Calculated properties

CoNiAl2 [P21] by r²SCAN+rVV10 -> DOS near E_F (about ±0.2 eV) 0.732 states/eV per atom
CsKAgInCl6 [F-43m] by DFT (PBE) (remark: doubtful: it includes the strain energy of another functional's geometry) -> E_f -1.38 eV/atom
SiGe7 [Cm], neutral germanium-on-silicon antisite defect, 32-atom simulation cell, Si-rich chemical potentials by DFT (PBEsol) (remark: doubtful: it includes the strain energy of another functional's geometry) -> formation energy -0.14 eV
rock-salt rubidium hydride(001) slab, 11.9-Å-thick slab by DFT (PBEsol) -> IP 3.46 eV
Ba2ZrTiO6 [Fm-3m], neutral barium vacancy, 40 atoms per supercell, pure elements as reference by PET-OMat-S (machine-learned potential) -> formation energy 7.92 eV
Y4Ti3SnO14 [R-3m] by DFT (r2SCAN) -> E_f -3.50 eV/atom
mercury(II) selenide [I-4m2], neutral mercury vacancy, 32-atom supercell at -0.75% (001) epitaxial strain by DFT (PBEsol) -> average outward displacement of the defect's nearest neighbors -0.274 angstrom, greatest distance moved by any host atom 0.274 angstrom
titanium monosilicide, slab cut parallel to the (100) plane, approximately 7 Å thick, with Zr on the outermost Ti sites by DFT (PBEsol) -> mean nearest-neighbour distance 2.656 angstrom, thickness d from the bottommost to the topmost atom 5.771 angstrom, substituent–host NN distance in the slab 2.724 angstrom